Compound & Symmetry & Case & Theory & Electronic density of states near the Fermi level (within about 0.2 eV) [states/eV per atom] & Fermi velocity averaged over the Fermi surface [10⁵ m/s] \\
\hline
trigonal titanium diselenide & P$\bar{3}$m1, No. 164 & lattice fixed to that of TiS$_{2}$ & PBE+D3(BJ) & 0.319 & 4.988 \\